HSE06+D3 predicts that Si2STe2Se in Cm has a computed electronic band gap of 2.1 eV.

HSE06 hybrid DFT predicts that cubic intermetallic SrPd$_7$ in Fm$\bar{3}$m, #225 (in the CaPd$_7$ lattice) has a computed electronic band gap of 0.0 eV.

HISS predicts that B2 VRu in Pm$\bar{3}$m, #221 has a computed electronic band gap of 0.0 eV. As measured, it has a band gap of 0 eV (CsCl type, a metal, no gap).

evGW@r²SCAN gives monoclinic In$_5$P$_3$AsSb in Cm, #8 a computed electronic band gap of 0.7 eV.